When interstitial Ir in 4H-SiC (P63mc) (4H polytype, charge -1, atom: Ir with 4 C at 2.02 to 2.24 Å and 6 Si at 2.15 to 2.59 Å, part of the defect) is calculated with HSE06 ΔSCF on r2SCAN geometries (remark: such values missed their lab check, which had only other elements; the frozen core may make Ir's shifts too large), the Ir 4f core-level binding energy shift relative to substitutional Ir on the Si site in charge state +1 is -2.97 eV.